{"compound": "ScF3(100) at its fivefold site", "system": "ligand transfer F* + BCl3 → Cl* + BFCl2, which hands Cl to a top Sc atom (originally bonded to 5 F), 1.62 nm² cell", "method": "r²SCAN+rVV10", "remark": "this method missed its lab check on barriers; a higher saddle may lie on the way; a lower path may exist; the saddle covers only a later part of the step", "transition state energy with respect to the separated reactants [eV]": -1.02}
{"compound": "hydroxylated monoclinic ZrO₂ (1̄11) surface with a bridging OH density of 4.5 nm⁻²", "system": "reaction O-H* + Ru(EtCp)2 → O-Ru(EtCp)* + EtCpH (Ru(EtCp)2 = bis(ethylcyclopentadienyl)ruthenium) at a full inhibitor layer of ethanol (bound by EtOH + OH* → C2H5O* + H2O; 4.5 per nm²), less one molecule per cell,, 1.33 nm² surface unit cell", "method": "r²SCAN+rVV10", "remark": "not checked against measurements", "ETS relative to the separated reactants [eV]": 1.46, "energy barrier with respect to the adsorbed state [eV]": 2.37, "shift of the transition-state energy by the inhibitor, inhibited less uninhibited surface, each at its best site [eV]": 0.68, "reaction energy from the separated reactants to the adsorbed products [eV]": 0.89, "overall reaction energy, separated reactants to separated products [eV]": 1.97}
{"compound": "amorphous SiO2", "system": "reaction Si-O + HCl → Si-Cl + H-O of one molecule with one Si-O bond, at one 1.61 Å bond picked as typical, with the attacked Si bonded to 4 O, and the leaving O to 2 Si at an angle of 158° to the bond", "method": "PBE0-D3(BJ) on r²SCAN+rVV10 geometries", "remark": "barely checked against measurements; a learned potential made the glass; probably about 0.2 eV too low, to judge by coupled cluster on molecules", "transition-state energy relative to the gas-phase molecule and pristine glass [eV]": 1.52, "barrier height from the molecule's lowest-energy configuration adjacent to the bond [eV]": 1.46}
{"compound": "bare W(110) surface", "system": "reaction AlMe3 → AlMe2* + Me* (AlMe3 = trimethylaluminium) at a full inhibitor layer of acetic acid (bound by AcOH → C2H3O2* + ½ H2; 7.4 per nm²), 1.48 nm² surface unit cell", "method": "optB88-vdW//r²SCAN+rVV10", "remark": "not checked against measurements; from a constrained structure, not a true saddle", "ETS relative to the separated reactants [eV]": 4.89, "energy barrier with respect to the adsorbed state [eV]": 6.13}
{"compound": "a-Al₂O₃ slab with 7.2 surface OH per nm²", "system": "reaction O-H* + AlMe2(OiPr) → O-AlMe2* + iPrOH (AlMe2(OiPr) = isopropoxodimethylaluminium) at a full inhibitor layer of bis(dimethylamino)dimethylsilane (bound by SiMe2(NMe2)2 + H* → SiC4H12N* + C2H7N; 1.8 per nm²), less one molecule per cell,, 1.11 nm² surface unit cell", "method": "rev-vdW-DF2//r²SCAN+rVV10", "remark": "not checked against measurements; one patch of a glass that a learned potential made; the slab has a lower form", "ETS relative to the separated reactants [eV]": -1.45, "energy barrier with respect to the adsorbed state [eV]": 0.75, "shift of the transition-state energy by the inhibitor, inhibited less uninhibited surface, each at its best site [eV]": 0.71, "reaction energy from the separated reactants to the adsorbed products [eV]": -1.86, "overall reaction energy, separated reactants to separated products [eV]": -0.94}
{"compound": "amorphous Si3N4 with 4.3 NH2 and 4.3 NH per nm²", "system": "reaction [C6H4N3]* + Ru(tmm)(CO)3 → [C6H4N3]Ru(tmm)(CO)2* + CO (Ru(tmm)(CO)3 = tricarbonyl(trimethylenemethane)ruthenium) at a full inhibitor layer of benzotriazole (bound by benzotriazole + NH2* → C6H4N3* + NH3; 3.4 per nm²), less one molecule per cell,, 1.16 nm² cell", "method": "rev-vdW-DF2//r²SCAN+rVV10", "remark": "not checked against measurements; from a constrained structure, not a true saddle; its edge-sharing tetrahedra may be unusually reactive; one patch of a glass that a learned potential made; the slab has a lower form", "ETS relative to the separated reactants [eV]": 1.37, "energy barrier with respect to the adsorbed state [eV]": 1.98}
{"compound": "a-TiO₂ slab with 4.1 surface OH per nm²", "system": "reaction O-H* + MoCl5 → O-MoCl4* + HCl, 1.46 nm² surface unit cell", "method": "optB88-vdW//r²SCAN+rVV10", "remark": "r2SCAN+rVV10 missed its lab check on barriers; one patch of a glass that a learned potential made", "ETS relative to the separated reactants [eV]": -0.90}
{"compound": "bare Mo(110)", "system": "reaction MoCl5 → MoCl4* + Cl* at a full inhibitor layer of 3-hexyne (bound by hexyne → C6H9* + ½ H2; 3.3 per nm²), less one molecule per cell,, 1.54 nm² cell", "method": "rev-vdW-DF2//r²SCAN+rVV10", "remark": "not checked against measurements; an unconfirmed saddle", "ETS relative to the separated reactants [eV]": -4.21, "energy barrier with respect to the adsorbed state [eV]": 0.28}
{"compound": "clean C54-TiSi₂(001) surface", "system": "reaction Hf(OiPr)4 → Hf(OiPr)3* + OiPr* (with further changes of bonds; Hf(OiPr)4 = tetraisopropoxohafnium), 1.57 nm² surface unit cell", "method": "optB88-vdW//r²SCAN+rVV10", "remark": "r2SCAN+rVV10 missed its lab check on barriers; a higher saddle may lie on the way; a lower path may exist; other bonds change too; the slab has a lower form", "ETS relative to the separated reactants [eV]": -3.38}
{"compound": "amorphous Si:H at 10 at.% H concentration (cell composition H₁₂Si₁₀₈)", "system": "reaction Si-Si + NH3 → Si-NH2 + H-Si of one molecule with one Si-Si bond, at one 2.48 Å bond picked for a low transition state, with the attacked Si bonded to 1 H and 3 Si, and the leaving Si to 4 Si at angles of 101°, 118° and 126° to the bond", "method": "rev-vdW-DF2 on r²SCAN+rVV10 geometries", "remark": "barely checked against measurements; a learned potential made the glass; some cells of the glass have a lower form; probably about 0.2 eV too low, to judge by coupled cluster on molecules; the highest of 2 saddles", "transition-state energy relative to the gas-phase molecule and pristine glass [eV]": 0.31}
{"compound": "hydrogenated amorphous silicon carbide (SiC:H) with 42% H (modelled as Si40C44H60)", "system": "reaction Si-Si + H2O → Si-OH + H-Si of one molecule with one Si-Si bond, at one 2.4 Å bond picked for a low transition state, with the attacked Si bonded to 3 C and 1 Si, and the leaving Si to 3 C and 1 Si at angles of 96°, 101° and 118° to the bond", "method": "rev-vdW-DF2 on r²SCAN+rVV10 geometries", "remark": "barely checked against measurements; the glass is a bond-switching model; other bonds change too; probably about 0.2 eV too low, to judge by coupled cluster on molecules", "transition-state energy relative to the gas-phase molecule and pristine glass [eV]": 1.30, "barrier height from the molecule's lowest-energy configuration adjacent to the bond [eV]": 1.69}
{"compound": "bare Ru(0001) surface", "system": "reaction Hf(NMe2)4 → C8H23HfN4* + H* (by C-H scission; Hf(NMe2)4 = tetrakis(dimethylamido)hafnium) at a full inhibitor layer of trimethoxy(propyl)silane (bound by Si(nPr)(OMe)3 → SiC6H15O3* + ½ H2; 1.9 per nm²), 1.57 nm² surface unit cell", "method": "rev-vdW-DF2//r²SCAN+rVV10", "remark": "not checked against measurements", "ETS relative to the separated reactants [eV]": 0.87, "energy barrier with respect to the adsorbed state [eV]": 1.52, "shift of the transition-state energy by the inhibitor, inhibited less uninhibited surface, each at its best site [eV]": 3.71, "reaction energy from the separated reactants to the adsorbed products [eV]": 0.23}